formula	symmetry	method	onset of direct absorption at 1 per μm [eV]	calculated onset above band gap [eV]	onset of direct absorption at 10 per μm [eV]	direct absorption at 589 nm [per μm]	efficiency of an ideal solar cell 0.5 μm thick by direct absorption [%]
MoOSeCl7	P-1	r2SCAN+U+rVV10 shifted to the HSE06 gap	2.75	0.09	3.39	0.00	7.5
Rb3Li2GaMo4O16	I-42d	r2SCAN shifted to the HSE06 gap	5.70	0.06	5.93	0.00	0.0
CaLaO(BO₃)	Pnma, No. 62	r2SCAN shifted to the HSE06 gap	6.05	0.56	6.84	0.00	0.0
olivine LiNiAsO₄	-	r2SCAN+U shifted to the HSE06 gap	5.40	0.45	5.59	0.00	0.0
GeSF₂	Pnna, No. 52	r2SCAN+rVV10 shifted to the HSE06 gap	4.57	0.26	5.01	0.00	0.0
C10H10LiNO3	C2	r2SCAN+rVV10 shifted to the HSE06 gap	2.98	0.02	3.01	0.00	4.6
LuScO₃ (lutetium scandate)	P6₃cm, No. 185	r2SCAN shifted to the HSE06 gap	5.58	0.87	6.47	0.00	0.0
KSbF₅	Cm, No. 8	r2SCAN shifted to the HSE06 gap	5.05	0.34	6.22	0.00	0.0
KV(HPO3)2	Cmc21	r2SCAN+U shifted to the HSE06 gap	3.27	0.32	5.18	0.00	2.5
PbLa₂Cl₈	C2/m, No. 12	r2SCAN+rVV10 shifted to the HSE06 gap	4.90	0.34	5.13	0.00	0.0
Pt₂GeO₆	C2/m, No. 12	r2SCAN+rVV10 shifted to the HSE06 gap	3.68	0.44	4.25	0.00	0.5
MnHCl3	P-1	r2SCAN+U+rVV10 shifted to the HSE06 gap	5.55	0.83	6.50	0.00	0.0